First-principles data

Sr5Pd2Ag in Fmmm, neutral silver-on-palladium antisite, 32-site supercell | optB88-vdW | density of states within about 0.4 eV of the Fermi energy 0.620 states/eV per atom
CaMg5Ag2 in Immm, (010) surface plane, t_film = 8.7 Å | r2SCAN+D3(BJ)-ATM | E_surf 0.9 J/m^2
HfMoGe in Pnma, (100) surface, 13.9 Å film | r2SCAN+SOC (remark: doubtful: it includes the strain energy of another functional's geometry) | E_surf 2.8 J/m^2
SnGe4Si in I-4m2, (100) surface plane, H-terminated 6.1 Å slab | PBEsol | E_vac − E_VBM 4.5 eV
orthorhombic ruthenium diboride | PBEsol | heat of formation -0.3 eV/atom
Y2CoS in P2_1/m | r2SCAN | unit cell dimension a 3.948 angstrom | b-axis lattice constant 3.863 angstrom | c-axis lattice parameter 11.34 angstrom | mass per unit volume 5.243 g/cm³ | average nearest-neighbor distance ⟨d_NN⟩ 2.626 angstrom | average distance from Co to its 2 nearest neighbors 2.251 angstrom
CaAuZn3 in Cmcm, (110) surface plane, t_film = 5.1 Å | HSE06 | calculated electronic band gap 0.0 eV
TiSb4 in Cmmm | HSE06 | heat of formation -0.1 eV/atom
HfCrAl4 in Pmma, (001) surface plane, t_film = 19.7 Å | HSE06 | E_vac − E_F 4.1 eV
Sc3Ir2Cu in Cmmm | r2SCAN | unit cell dimension a 4.595 angstrom | b-axis lattice constant 13.81 angstrom | c-axis lattice parameter 3.158 angstrom | mass per unit volume 9.661 g/cm³ | average nearest-neighbor distance ⟨d_NN⟩ 2.783 angstrom | minimum nearest-neighbour distance 2.779 angstrom
Ca2GeS4 in P2_1, neutral vacant calcium site (site 1 of 2), 28-atom supercell, referenced to the pure elements | PBEsol | formation energy 5.7 eV
MnV2ZrO6 in R3 | HISS (remark: doubtful) | calculated largest eigenvalue gap in the neighborhood of the Fermi level 3.593 eV